(101) surface of α-cristobalite SiO2 with a single-silanol density of 4.9 nm⁻², O atom (in H5HfO3Si; bonded to H and Hf; accepting an H bond from O; one of 2 alike) of the adsorbed product of the step Hf-O-H* + SiH3(NiPr2) → Hf-O-SiH3* + HNiPr2 (earlier: HfCl4 binds at O-H and loses Cl as HCl, then H2O replaces the grafted group's Cl with OH, releasing HCl (three times)), adsorbed at an areal density of 0.61/nm² by PBEsol ΔSCF on r2SCAN+rVV10 geometries (remark: not checked against measurements; the product may have lower forms) -> O 1s core-level shift with respect to O bound to 2 H atoms in gaseous H2O -2.19 eV
amorphous indium-zinc oxide (1:2 In:Zn), O atom (neighbours In at 2.09 Å (which has 5 O), In at 2.10 Å (6 O), Zn at 2.15 Å (5 O), Zn at 2.15 Å (4 O); 2.5 Å from the defect) at interstitial H (charge -1; as H on metal; nearest metals Zn at 1.7 Å, Zn at 1.7 Å, Zn at 1.8 Å, Zn at 2.8 Å and In at 3.2 Å) by HSE06 ΔSCF on r2SCAN geometries (remark: not checked against measurements; a learned potential made the glass; it may ionize in a larger cell; usually not the lowest form at this charge; without the cell's charged background, about 0.2 eV higher per unit of positive charge) -> O 1s core-level binding energy shift relative to the O average in the defect-free film -0.53 eV
amorphous indium-gallium oxide (3:1 In:Ga), O atom (neighbours Ga at 1.91 Å (which has 4 O), In at 2.18 Å (5 O), In at 2.29 Å (6 O), In at 2.36 Å (6 O); 3.76 Å from the defect) at an O vacancy (charge +2; the missing O was bonded to 2 In and 2 Ga; nearest metals In at 2.2 Å, Ga at 2.4 Å, In at 2.5 Å, Ga at 2.6 Å and Ga at 3.4 Å) by LAK ΔSCF on r2SCAN geometries (remark: not checked against measurements; a learned potential made the glass; includes a lasting rearrangement of the glass; without the cell's charged background, about 0.2 eV higher per unit of positive charge) -> O 1s core-level binding energy shift relative to the O average in the defect-free film 0.62 eV
hydroxylated α-Al2O3(0001) (15.3 bridging OH/nm²), O atom (in C2H7OSi; bonded to H and Si; accepting an H bond from O, donating an H bond to O) of the adsorbed product of the step O-SiMe2(NMe2)* + H2O → O-SiMe2(OH)* + HNMe2 (earlier: SiMe2(NMe2)2 binds at O-H and loses NMe2 as HNMe2), adsorbed at an areal density of 0.73/nm² by HSE06 ΔSCF on r2SCAN+rVV10 geometries (remark: not checked against measurements; the product may have lower forms) -> O 1s core-level shift with respect to O bound to 2 H atoms in gaseous H2O -3.84 eV
amorphous gallium-zinc oxide (1:5 Ga:Zn), O atom (of a hydroxyl; neighbours Zn at 2.02 Å (which has 4 O), Zn at 2.08 Å (4 O), Zn at 2.15 Å (4 O); H at 0.973 Å; 0.97 Å from the defect) at interstitial H (charge -1; as a hydroxyl; nearest metals Zn at 2.4 Å, Zn at 2.4 Å, Zn at 2.4 Å, Ga at 2.9 Å and Zn at 2.9 Å) by LAK ΔSCF on r2SCAN geometries (remark: a learned potential made the glass; metals trap two of the electrons, and in HSE06 such forms are almost never as stable as charge +1; without the cell's charged background, about 0.2 eV higher per unit of positive charge) -> O 1s core-level binding energy shift relative to the O average in the defect-free film 2.09 eV
SiO2 on Si(110), O atom (bonded to 1 H at 0.99 Å and 2 Si at 1.74 to 1.75 Å; bonded to the added H; 3.5 Å into the amorphous SiO2 from the interface) at interstitial H (charge +1; 4.3 Å into the amorphous SiO2 from the interface) in a stack by HSE06 ΔSCF (remark: atoms' shifts narrowly missed their lab check; one small model of the interface) -> oxygen 1s binding energy minus its average over the interior of the amorphous SiO2 lacking the defect 3.80 eV
wurtzite ZnO in P63mc, In on Zn's site next to a vacancy of O, charge +1, atom: O with 3 Zn at 1.99 to 2.00 Å and 1 In at 2.13 Å, 2.1 Å from the defect by PBEsol ΔSCF on r2SCAN geometries (remark: such values missed their lab check) -> O 1s binding energy shift with respect to the pristine bulk 0.40 eV
monoclinic HfO4Zr in Pc, #7, complex of zirconium-site aluminum and oxygen-site carbon (Al_Zr–C_O), polar orthorhombic phase, Hf and Zr in alternate (001) planes, charge +3, on the O site with 2 Zr at 2.04 to 2.16 Å and 1 Hf at 2.13 Å, atom: O with 1 C at 1.29 Å, 1 Zr at 2.17 Å and 1 Hf at 2.46 Å, 1.3 Å from the defect by HSE06 ΔSCF on r2SCAN geometries (remark: such values missed their lab check) -> O 1s XPS chemical shift vs. the equivalent site in the defect-free crystal 3.32 eV, O 1s XPS chemical shift vs. the mean of all oxygen sites in the defect-free crystal 3.08 eV
CH3-terminated Si(111) (one CH3 per surface Si atom), O atom (bonded to 2 Si of the surface) of reacted H2O2 (split into H2O (with no bond to the surface) and O (on Si)), adsorbed at an areal density of 0.87/nm² by HSE06 ΔSCF on r2SCAN+rVV10 geometries (remark: not checked against measurements; other products may be lower) -> O 1s CLS vs. gaseous H2O2 (O site bonded to H and O) -6.14 eV
amorphous InGaZnO_x (In/Ga/Zn molar ratio 1/3/6), O atom (neighbours Ga at 1.86 Å (which has 4 O), Zn at 1.95 Å (4 O), Zn at 2.00 Å (3 O), Zn at 2.24 Å (4 O); 2.69 Å from the defect) at an O vacancy (charge 0; the missing O was bonded to 4 Zn; nearest metals Zn at 1.6 Å, Zn at 1.7 Å, Zn at 1.8 Å, Zn at 1.9 Å and Zn at 2.7 Å) by r2SCAN ΔSCF (remark: not checked against measurements; a learned potential made the glass) -> O 1s core-level binding energy shift relative to the O average in the defect-free film -0.12 eV
amorphous In-Ga-Zn oxide (In:Ga:Zn = 1:1:4), O atom (neighbours Zn at 1.90 Å (which has 4 O), Zn at 1.91 Å (4 O), Zn at 1.92 Å (4 O); 3.19 Å from the defect) at an O vacancy holding one H (charge +1; as H on metal; the missing O was bonded to 1 Ga and 2 Zn; nearest metals Ga at 1.7 Å, Zn at 1.9 Å, Zn at 2.9 Å, Ga at 3.4 Å and Zn at 3.4 Å) by LAK ΔSCF on r2SCAN geometries (remark: not checked against measurements; a learned potential made the glass; without the cell's charged background, about 0.2 eV higher per unit of positive charge) -> O 1s core-level binding energy shift relative to the O average in the defect-free film -0.81 eV
amorphous In3GaZn2O8 capped with amorphous Al2O3, O atom (bonded to 1 Al at 1.74 Å, 1 Zn at 2.04 Å and 1 In at 2.12 Å; 2.7 Å from the defect's centre; 0.7 Å into the amorphous In3GaZn2O8 from the interface) at an O vacancy (charge +2; 2.8 Å into the amorphous In3GaZn2O8 from the interface) in a stack by PBEsol ΔSCF on HSE06 geometries (remark: atoms' shifts narrowly missed their lab check; one small model of the interface; includes a wider rearrangement of the stack; atoms move off their sites) -> oxygen 1s binding energy minus its average over the interior of the amorphous In3GaZn2O8 lacking the defect 0.16 eV, oxygen 1s chemical shift excluding final-state screening, referred to the average photoemission line inside the amorphous In3GaZn2O8 film without the defect -0.40 eV, final-state contribution to the O 1s core-level shift relative to the mean line inside defect-free amorphous In3GaZn2O8 0.56 eV